Calculated properties

Within HSE06, Y$_{2}$O$_{2}$Te [I4/mmm, tetragonal] (ε$_{biax}$ = +2% in the (110) plane) is found to have a calculated E$_{g}$^dir of 2.895 eV and a directionally averaged hole effective mass (harmonic mean) of 0.417 m_0.

Within optB88-vdW, CuInSe$_{2}$ [Ima2, orthorhombic] (atomic ordering with Ima2 symmetry) (remark: doubtful: it includes the strain energy of another functional's geometry) is found to have a configurational energy (P$\bar{4}$m2 ordering taken as zero) of 24.98 meV per atom.

Cu$_{2}$ZnGeSe$_{3}$Te [Cm, monoclinic] was studied in SevenNet-l3i5 (machine-learned potential), where its G$_{VRH}$ equals 19.68 GPa, its isotropic Young's modulus in the Voigt–Reuss–Hill (VRH) scheme equals 52.99 GPa, its ν$_{VRH}$ equals 0.346, its isotropic aggregate V$_{P}$ equals 3.904 km s⁻¹, its transverse sound velocity v$_{t}$ of the polycrystalline aggregate equals 1.894 km s⁻¹ and its Debye temperature Θ$_{D}$ from the average sound velocity equals 220.2 K.

Within LDA, C$_{12}$H$_{18}$P$_{2}$O$_{5}$ [P1, triclinic] (at 1.5 gigapascals) is found to have a calculated E$_{g}$^dir of 1.823 eV.